## Ga₂AlSb₃ [Cm, monoclinic], neutral point defect V_Sb (next to 1 Al and 3 Ga), 36-site supercell, all Δμ = 0 relative to the elemental phases
r²SCAN results
remark: doubtful
formation energy: 3.23 eV

## NiAu₅ [C2/m, monoclinic], (100) face, film 8.7 angstroms in thickness
HSE06 results
theoretical band gap: 0.00 eV

## Sn3PbSe2Te2 [Fmm2]
LDA results
remark: doubtful: it includes the strain energy of another functional's geometry
formation energy: -0.31 eV/atom

## ZrGe₅N₈ [I4̄, tetragonal]
r²SCAN results
volume: 12.1 Å³/atom

## Ti2VO6 [C222], Pd substituting for V, 1 in 4
r²SCAN results
substitution energy: 5.47 eV

## B₂PSb [R3m, rhombohedral], (112̄0) face, film 3.5 angstroms in thickness
LDA results
remark: doubtful: it includes the strain energy of another functional's geometry
surface energy: 1.13 J/m2

## In₂Ga₃P₅ [I4̄m2, tetragonal], neutral point defect V_Ga (site 2 of 2), cell size N_atoms = 30
PBEsol results
remark: doubtful
net spin moment of the cell: 0.286 μB
largest spin moment on one atom: 0.035 μB

## FePtNi₂ [I4/mmm, tetragonal]
BEEF-vdW results
remark: doubtful: it includes the strain energy of another functional's geometry
formation energy: -0.11 eV/atom

## LaCoRhPt₃ [Imma, orthorhombic]
SevenNet-0 (machine-learned potential) results
remark: not the ground state
volume: 18.0 Å³/atom

## FeNi₄Zn₃ [P4/mmm, tetragonal], point defect Pt_Ni (next to 4 Ni and 8 Zn), doped with 25% platinum
PBEsol+DMFT results
largest lasting moment of a d shell in the paramagnet: 2.430 μB
largest instantaneous moment of a d shell: 2.676 μB

## Rb₂AgRhCl₆ [P3̄m1, trigonal], (112̄0) face, film 10.4 angstroms in thickness
HISS results
ionization energy: 7.14 eV

## W₄Mo₄Cr [Fmmm, orthorhombic], (010) face, film 9.3 angstroms in thickness
PBEsol results
surface energy: 3.52 J/m2